DFT results

formula; space group; case; functional; remark; result
rhombohedral MgPtF6; R-3; temp. 600 K; r2SCAN; -; "lattice thermal conductivity κL 4.8 W m⁻¹ K⁻¹; isotopically pure lattice thermal conductivity 4.8 W m⁻¹ K⁻¹; lattice thermal conductivity including grain-boundary scattering (100 nm grains) 4.0 W m⁻¹ K⁻¹; lattice heat diffusivity 1.5 mm²/s; CV 3.17 MJ/(m³ K); anharmonic phonon line width in % of frequency (heat-capacity-weighted average) 4.7"
cubic In7AlP8; F-43m; -; r2SCAN; signs depend on the cell's orientation; SHG tensor component d14 -54.8 pm/V
NiTi3V2(PO4)6; R3; -; r²SCAN+U; -; "one-dimensional r.m.s. amplitude of vibration of nickel atoms at 298 K 0.070 angstrom; one-dimensional r.m.s. amplitude of vibration of titanium atoms at 298 K 0.063 angstrom; one-dimensional r.m.s. amplitude of vibration of vanadium atoms at 298 K 0.070 angstrom; one-dimensional r.m.s. amplitude of vibration of phosphorus atoms at 298 K 0.063 angstrom; one-dimensional r.m.s. amplitude of vibration of oxygen atoms at 298 K 0.093 angstrom"
LiBaBS3; P21/c; -; r2SCAN; -; "one-dimensional r.m.s. amplitude of vibration of lithium atoms at 298 K 0.167 angstrom; one-dimensional r.m.s. amplitude of vibration of barium atoms at 298 K 0.118 angstrom; one-dimensional r.m.s. amplitude of vibration of boron atoms at 298 K 0.107 angstrom; one-dimensional r.m.s. amplitude of vibration of sulfur atoms at 298 K 0.123 angstrom"